The band of the antisymmetric deformation of SiH3 bonded to Si (2 modes per cell) at the reacting site after the step Si2H6(g) → Si2H5* + H* (at the two atoms of one dimer (bare Si and bare Ge)) on otherwise H-covered Si(001)-2×1 (2.4 nm² cell) was studied in PBEsol (remark: not checked against measurements; the product may have lower forms; rough, from few k-points), where its infrared intensity per cell, sum of the two in-plane polarizations equals 93 km/mol.